r2SCAN meta-GGA gives CoMn (#123) (keeping the IrMn lattice) (remark: doubtful) a bulk modulus of 66 GPa.